PBEsol gives cubic Cr4InMo (space group No. 216) (constrained to the MoCr4Al lattice) a density of states within about 0.2 eV of the Fermi energy of 0.677 states/eV per atom, a G_Hill of 117.2 GPa, an E_VRH of 310.3 GPa, an elastic stiffness c11 of 436.3 GPa, an elastic stiffness c12 of 220.8 GPa and an elastic stiffness c44 of 124.0 GPa.
PBEsol gives MnFe3PtNi3 (space group P-4m2) a density of states within about 0.2 eV of the Fermi energy of 0.925 states/eV per atom, an electron spin polarization in an energy window around EF of 19.34 % and a largest local spin magnetic moment μ_spin of 2.653 Bohr magnetons.
r²SCAN gives tetragonal AgGa2Pt3 (space group No. 123) a density of states within about 0.2 eV of the Fermi energy of 0.337 states/eV per atom.
r²SCAN gives rhombohedral MnS2Te (space group No. 166) (under biaxial strain of +2% in the (0001) plane) a density of states within about 0.2 eV of the Fermi energy of 0.557 states/eV per atom, an average Fermi velocity of 4.757 10⁵ m/s, an electron spin polarization in an energy window around EF of 46.02 % and a largest local spin magnetic moment μ_spin of 4.072 Bohr magnetons.